DFT (r2SCAN) run on β-Ga2O3 (C2/m) with Ta on 2.5% of the Ga sites (9.5×10²⁰ cm⁻³), periodic array of neutral dopants, site beside 6 O, at the undoped r2SCAN lattice, no spin-orbit coupling (remark: not checked against measurements) finished: relative band velocity at EF (doped/undoped, with the dopant-array band-folding correction) = 0.97, unfolded-band spectral weight at kF = 96 %, contribution of tantalum orbitals to the band on the Fermi surface (FS) = 2.4 %, wavefunction weight of the undoped band on the replaced atom at kF = 1.3 %
r2SCAN on r2SCAN+rVV10 geometries run on As-substituted 2H-WS2 (P63/mmc, 1% of S replaced, N_As = 3.7×10²⁰ cm⁻³), layered bulk, neutral dopants in a periodic supercell, undoped r2SCAN+rVV10 lattice parameters, without SOC (remark: not checked against measurements) finished: relative band velocity at EF (doped/undoped, with the dopant-array band-folding correction) = 0.97, unfolded-band spectral weight at kF = 91 %, contribution of arsenic orbitals to the band on the Fermi surface (FS) = 2.1 %, wavefunction weight of the undoped band on the replaced atom at kF = 0.3 %
TASK on r2SCAN geometries run on heavily In-doped Si3Ge (P-4m2) with 2.08% substitution on the Ge sublattice (2.5×10²⁰ cm⁻³), chemically ordered alloy, periodic neutral impurities, r2SCAN lattice of the undoped host, spin-orbit coupling neglected (remark: not checked against measurements) finished: relative band velocity at EF (doped/undoped, with the dopant-array band-folding correction) = 0.95, unfolded-band spectral weight at kF = 83 %, contribution of indium orbitals to the band on the Fermi surface (FS) = 4.3 %, wavefunction weight of the undoped band on the replaced atom at kF = 0.7 %
DFT (r2SCAN) run on GaN (P63mc) with Si on 2.78% of the Ga sites (1.2×10²¹ cm⁻³), periodic array of neutral dopants, at the undoped r2SCAN lattice, no spin-orbit coupling (remark: not checked against measurements) finished: relative band velocity at EF (doped/undoped, with the dopant-array band-folding correction) = 0.99, unfolded-band spectral weight at kF = 98 %, contribution of silicon orbitals to the band on the Fermi surface (FS) = 0.8 %, wavefunction weight of the undoped band on the replaced atom at kF = 1.0 %